Calculated properties

crystal & case & theory & remark & result \\
\hline
a-SiO2 with an OH site density of 4.1 sites/nm² & reaction O-[C6H12BO2]* + MoO2Cl2 → O-MoOCl2(O[C6H12BO2])* at a full inhibitor layer of pinacolborane (bound by HBpin + H* → BC6H12O2* + H2; 2.8 per nm²), less one molecule per cell,, cell footprint 1.45 nm² & HSE06-D3(BJ)//r2SCAN+rVV10 & not checked against measurements; one patch of a glass that a learned potential made; the slab has a lower form & ETS relative to the separated reactants 0.93 eV; activation barrier from the adsorbed state 1.70 eV; adsorbed-product state energy with respect to the isolated reactants -0.19 eV \\
Si3N4 (amorphous) & reaction Si-N + H2 → Si-H + H-N of one molecule with one Si-N bond, 3 typical bonds, averaged & r2SCAN+rVV10 & barely checked against measurements; a learned potential made the glass; probably about 0.2 eV too low, to judge by coupled cluster on molecules; many such bonds gave no path; at some sites the attacked bond doesn't fully break & TS energy (relative to the isolated molecule and bare glass) 2.34 eV; barrier to reaction from the molecule's energetically most favourable state beside the bond 1.37 eV \\
bare Ru(0001) & reaction Ti(NMe2)4 → C8H23N4Ti* + H* (by C-H scission; Ti(NMe2)4 = tetrakis(dimethylamido)titanium) at a full inhibitor layer of (dimethylamino)trimethylsilane (bound by SiMe3(NMe2) → SiC5H14N* + ½ H2; 1.9 per nm²), 1.57 nm² cell & r2SCAN+rVV10 & not checked against measurements; the inhibitors move aside, over an unknown barrier & ETS relative to the separated reactants 0.56 eV; activation barrier from the adsorbed state 1.25 eV; shift of the transition-state energy by the inhibitor, inhibited less uninhibited surface, each at its best site 3.91 eV; adsorbed-product state energy with respect to the isolated reactants -0.03 eV \\
clean W(110) & reaction Ru(tmm)(CO)3 → C7H5O3Ru* + H* (by C-H scission; Ru(tmm)(CO)3 = tricarbonyl(trimethylenemethane)ruthenium) at a full inhibitor layer of (dimethylamino)trimethylsilane (bound by SiMe3(NMe2) → SiC5H14N* + ½ H2; 2.0 per nm²), less one molecule per cell,, cell footprint 1.48 nm² & optB88-vdW//r2SCAN+rVV10 & not checked against measurements & ETS relative to the separated reactants -4.03 eV; activation barrier from the adsorbed state 0.56 eV; shift of the transition-state energy by the inhibitor, inhibited less uninhibited surface, each at its best site 0.56 eV; adsorbed-product state energy with respect to the isolated reactants -5.00 eV \\
amorphous HfO2 with 6.7 OH per nm² & reaction O-H* + RuO4 → O-RuO3(OH)*, 1.19 nm² cell & rev-vdW-DF2//r2SCAN+rVV10 & r2SCAN+rVV10 missed its lab check on barriers; one patch of a glass that a learned potential made & ETS relative to the separated reactants 0.69 eV \\
pristine (100) surface of TiN & reaction MoO2Cl2 → MoO2Cl* + Cl* at a full inhibitor layer of diethyl sulfide (bound by Et2S → C2H5S* + C2H5*; 2.2 per nm²), cell footprint 1.78 nm² & r2SCAN+rVV10 & not checked against measurements; its electronic state is in doubt & ETS relative to the separated reactants -2.00 eV; activation barrier from the adsorbed state 1.02 eV; shift of the transition-state energy by the inhibitor, inhibited less uninhibited surface, each at its best site 1.95 eV \\
AlN(0001), with NH2 on three in four of the top Al atoms and NH3 on the rest & reaction Ru(PhEt)(Et-chd) → Ru(PhEt)* + Et-chd (Ru(PhEt)(Et-chd) = (1-ethyl-1,4-cyclohexadiene)(ethylbenzene)ruthenium), 1.00 nm² cell & optB88-vdW//r2SCAN+rVV10 & r2SCAN+rVV10 missed its lab check on barriers; a lower path may exist; from a constrained structure, not a true saddle; the polar slab has an unscreened field & ETS relative to the separated reactants 0.95 eV \\
clean Cu(111) & reaction Hf(NMe2)4 → C8H23HfN4* + H* (by C-H scission; Hf(NMe2)4 = tetrakis(dimethylamido)hafnium) at a full inhibitor layer of (dimethylamino)dimethyl(octyl)silane (bound by SiMe2(nOct)(NMe2) → SiC12H28N* + ½ H2; 1.3 per nm²), less one molecule per cell,, cell footprint 1.48 nm² & r2SCAN+rVV10 & not checked against measurements & ETS relative to the separated reactants -0.61 eV; activation barrier from the adsorbed state 0.97 eV; adsorbed-product state energy with respect to the isolated reactants -1.30 eV \\
a-Al2O3 with an OH site density of 7.2 sites/nm² & reaction W(CO)6 → W(CO)5* + CO at a full inhibitor layer of aniline (bound by aniline + OH* → C6H6N* + H2O; 4.5 per nm²), less one molecule per cell,, cell footprint 1.11 nm² & optB88-vdW//r2SCAN+rVV10 & not checked against measurements; from a constrained structure, not a true saddle; one patch of a glass that a learned potential made; the slab has a lower form & ETS relative to the separated reactants 2.03 eV; activation barrier from the adsorbed state 2.66 eV; shift of the transition-state energy by the inhibitor, inhibited less uninhibited surface, each at its best site 1.64 eV \\
amorphous Ta2O5 with 4.7 OH per nm² & reaction O-H* + Ru(EtCp)2 → O-Ru(EtCp)* + EtCpH (Ru(EtCp)2 = bis(ethylcyclopentadienyl)ruthenium) at a full inhibitor layer of aniline (bound by aniline + OH* → C6H6N* + H2O; 3.9 per nm²), less one molecule per cell,, 1.27 nm² cell & optB88-vdW//r2SCAN+rVV10 & not checked against measurements; from a constrained structure, not a true saddle; one patch of a glass that a learned potential made; the slab has a lower form & ETS relative to the separated reactants 0.07 eV; shift of the transition-state energy by the inhibitor, inhibited less uninhibited surface, each at its best site 0.23 eV \\